self-diffusion along the symmetrical Σ9 (221)[1-10] tilt boundary in face-centered cubic rhodium
functional: DFT (r2SCAN)
remark: this method missed its lab check
vacancy formation energy Ev^f (Rh): 1.44 eV
Rh self-interstitial formation energy: 1.99 eV